crystal	system	theory	remark	Ea (from the adsorbed state) [eV]	saddle-point energy relative to the separated-reactant asymptote [eV]	transition-state energy relative to the adsorbed products [eV]
α-cristobalite SiO2(101) surface with 4.9 single silanols/nm²	etch step (*O)SiCl3 + HF(g) → *OH + SiCl3F(g) (HF breaking the last Si-O back bond; once the site has reacted with 2 HCl), 1.63 nm² cell	r2SCAN+rVV10	this method missed its lab check on barriers	1.61	0.90	1.27